{"formula": "Ru2Si", "sg": "No. 62", "case": "native ruthenium interstitial, having pushed one Si off its site", "xc": "PBEsol + dilute-defect thermodynamics", "remark": "not checked against measurements; may depend on the cell's size", "low-temperature effective formation energy at exact stoichiometry [eV]": 3.75}
{"formula": "RuSi (ruthenium monosilicide)", "sg": "No. 221", "case": "silicon vacancy", "xc": "r²SCAN + dilute-defect thermodynamics", "remark": "not checked against measurements; may not be converged with the cell's size", "low-temperature effective formation energy at exact stoichiometry [eV]": 0.37}
{"formula": "Ni2Al3", "sg": "No. 164", "case": "nickel-on-aluminum antisite, the 1a Al site", "xc": "r²SCAN + dilute-defect thermodynamics", "remark": "not checked against measurements", "low-temperature effective formation energy at exact stoichiometry [eV]": 2.82}
{"formula": "Al2Lu", "sg": "Fd-3m", "case": "Lu vacancy", "xc": "r²SCAN + dilute-defect thermodynamics", "remark": "not checked against measurements", "low-temperature effective formation energy at exact stoichiometry [eV]": 1.89}
{"formula": "RuAl (ruthenium aluminide)", "sg": "No. 221", "case": "ruthenium-on-aluminum antisite", "xc": "r²SCAN + dilute-defect thermodynamics", "remark": "not checked against measurements", "low-temperature effective formation energy at exact stoichiometry [eV]": 0.95}
{"formula": "NbSi2 (niobium disilicide)", "sg": "No. 180", "case": "silicon vacancy", "xc": "r²SCAN + dilute-defect thermodynamics", "remark": "not checked against measurements", "low-temperature effective formation energy at exact stoichiometry [eV]": 2.37}
{"formula": "Cu3Al", "sg": "Pmmn", "case": "Cu vacancy, the 4e Cu site, with the a axis shorter than b", "xc": "RPBE + dilute-defect thermodynamics", "remark": "not checked against measurements", "low-temperature effective formation energy at exact stoichiometry [eV]": 0.92}
{"formula": "Al2La", "sg": "No. 227", "case": "lanthanum vacancy", "xc": "r²SCAN + dilute-defect thermodynamics", "remark": "not checked against measurements", "low-temperature effective formation energy at exact stoichiometry [eV]": 1.39}
{"formula": "TaSi2 (tantalum disilicide)", "sg": "No. 180", "case": "tantalum vacancy", "xc": "RPBE + dilute-defect thermodynamics", "remark": "not checked against measurements", "low-temperature effective formation energy at exact stoichiometry [eV]": 1.74}
{"formula": "TiSi2 (titanium disilicide)", "sg": "No. 63", "case": "silicon-on-titanium antisite", "xc": "PBEsol + dilute-defect thermodynamics", "remark": "not checked against measurements", "low-temperature effective formation energy at exact stoichiometry [eV]": 2.60}
{"formula": "ZrSi (zirconium monosilicide)", "sg": "No. 63", "case": "zirconium-on-silicon antisite", "xc": "PBEsol + dilute-defect thermodynamics", "remark": "not checked against measurements", "low-temperature effective formation energy at exact stoichiometry [eV]": 5.22}
{"formula": "Al3Hf", "sg": "No. 139", "case": "hafnium-on-aluminum antisite, the 2b Al site, D022 structure", "xc": "RPBE + dilute-defect thermodynamics", "remark": "not checked against measurements", "low-temperature effective formation energy at exact stoichiometry [eV]": 0.98}
{"formula": "ScSi", "sg": "Cmcm", "case": "Si vacancy", "xc": "RPBE + dilute-defect thermodynamics", "remark": "not checked against measurements; it's magnetic in only some functionals", "low-temperature effective formation energy at exact stoichiometry [eV]": 1.94}
{"formula": "ScAl", "sg": "Pm-3m", "case": "Sc vacancy", "xc": "RPBE + dilute-defect thermodynamics", "remark": "not checked against measurements", "low-temperature effective formation energy at exact stoichiometry [eV]": 0.57}
{"formula": "Al3Li", "sg": "Pm-3m", "case": "Al vacancy", "xc": "RPBE + dilute-defect thermodynamics", "remark": "not checked against measurements; defects are too plentiful for the dilute model", "low-temperature effective formation energy at exact stoichiometry [eV]": 0.84}
{"formula": "RhSi (rhodium silicide)", "sg": "No. 62", "case": "rhodium-on-silicon antisite", "xc": "PBEsol + dilute-defect thermodynamics", "remark": "not checked against measurements", "low-temperature effective formation energy at exact stoichiometry [eV]": 3.09}
{"formula": "Al3Zr (zirconium trialuminide)", "sg": "No. 139", "case": "aluminum vacancy, the 4c Al site, D023 structure", "xc": "PBEsol + dilute-defect thermodynamics", "remark": "not checked against measurements", "low-temperature effective formation energy at exact stoichiometry [eV]": 1.75}
{"formula": "VSi2", "sg": "P6222", "case": "interstitial V", "xc": "PBEsol + dilute-defect thermodynamics", "remark": "not checked against measurements; a host atom left its site as it relaxed; may not be converged with the cell's size", "low-temperature effective formation energy at exact stoichiometry [eV]": 5.76}
{"formula": "Rh2Si", "sg": "No. 62", "case": "native silicon interstitial", "xc": "PBEsol + dilute-defect thermodynamics", "remark": "not checked against measurements; a host atom left its site as it relaxed; may depend on the cell's size", "low-temperature effective formation energy at exact stoichiometry [eV]": 4.20}
{"formula": "ZrAl", "sg": "No. 63", "case": "zirconium-on-aluminum antisite", "xc": "r²SCAN + dilute-defect thermodynamics", "remark": "not checked against measurements", "low-temperature effective formation energy at exact stoichiometry [eV]": 1.34}
{"formula": "HfAl", "sg": "No. 63", "case": "hafnium-on-aluminum antisite", "xc": "PBEsol + dilute-defect thermodynamics", "remark": "not checked against measurements", "low-temperature effective formation energy at exact stoichiometry [eV]": 1.16}
{"formula": "Ti5Si3 (pentatitanium trisilicide)", "sg": "No. 193", "case": "titanium-on-silicon antisite", "xc": "r²SCAN + dilute-defect thermodynamics", "remark": "not checked against measurements", "low-temperature effective formation energy at exact stoichiometry [eV]": 1.61}
{"formula": "HfSi2 (hafnium disilicide)", "sg": "No. 63", "case": "off-center substitutional Hf at the Si site, the 4c Si site whose nearest neighbor is Si at 2.39 Å", "xc": "RPBE + dilute-defect thermodynamics", "remark": "not checked against measurements", "low-temperature effective formation energy at exact stoichiometry [eV]": 3.16}
{"formula": "Ni2Si (dinickel silicide)", "sg": "No. 62", "case": "native silicon interstitial", "xc": "r²SCAN + dilute-defect thermodynamics", "remark": "not checked against measurements; a host atom left its site as it relaxed; may depend on the cell's size", "low-temperature effective formation energy at exact stoichiometry [eV]": 4.39}